When CrB-type zirconium monosilicide (+3% (010) biaxial strain, out-of-plane dimension fixed) is calculated with HISS, the theoretical band gap is 0.00 eV. As measured, unstrained ZrSi (B27, Pnma) has a band gap of 0 eV (metallic, no gap).
We ran vdW-DF2 on AlCl3 (R-3) and found that its theoretical band gap is 4.93 eV.
When Na2Sb2STe2Se (P1) is calculated with r2SCAN, the theoretical band gap is 0.64 eV.
We ran revPBE0 on GaO (Imm2) (-0.5% uniaxial strain along [010]) and found that its theoretical band gap is 3.58 eV.
We ran HISS on Ag10InSn (C2/m) and found that its theoretical band gap is 0.00 eV.
We ran HSE06 on CdPb4S4Se (R3m) and found that its theoretical band gap is 1.00 eV.
We ran DD-RSH-CAM on Y2SiMoO8 (I-4) (on the lattice of Y2GeMoO8) and found that its theoretical band gap is 5.08 eV.
When BiLi2Rb4Sb (Amm2) ([001] axis strained uniaxially by -1.5%) is calculated with evGW0@PBEsol, the theoretical band gap is 1.21 eV.
When Al2AgAsSe2 (I-4m2) is calculated with PBE0, the theoretical band gap is 2.56 eV.
We ran PBEsol on NiAsTe (Pmn2_1) (at the lattice parameters of NiAsSe) and found that its theoretical band gap is 0.00 eV.
We ran LAK on ZrOTe (P4/nmm) and found that its theoretical band gap is 0.96 eV.
When CoAs2 (P21/c) is calculated with vdW-DF-cx (remark: doubtful: the gap is so narrow that the bands may be crossed or inverted), the theoretical band gap is 0.12 eV. Measurements on it find a band gap of 0.35 eV (thermal gap, approximate).